{"formula": "HfZrO4", "sg": "Pc", "case": "Al on Hf's site next to F on O's site, polar orthorhombic phase, Hf and Zr in alternate (001) planes, charge -1, spin 1/2, on the O site with 2 Hf and 1 Zr at a mean 2.11 Å, about C1 symmetry, nucleus: Hf with 7 O at 2.06 to 2.33 Å, 3.26 Å from the atom with the most spin", "xc": "r2SCAN on HSE06 geometries", "atomic spin population (Voronoi partitioning) [electrons]": 0.082}